crystal & space group & system & theory & result \\
\hline
intermetallic NiAuSn & I4/mmm, tetragonal & -1.5% [100] uniaxial strain & HISS+SOC & computed E$_g$ 0.00 eV \\
intermetallic Ba$_4$CuZn & P4/mmm, tetragonal & - & PET-OMat-S (machine-learned potential) & bulk modulus K 14 GPa \\